Simulation summary

Task: estimate the r2SCAN result for Ru5AlSi4 (space group #123).
Answer: volume per atom 12.5 Å3/atom

Task: estimate the r2SCAN result for Nb5W4Mn (space group #123).
Answer: g(E_F) 0.64 per eV per atom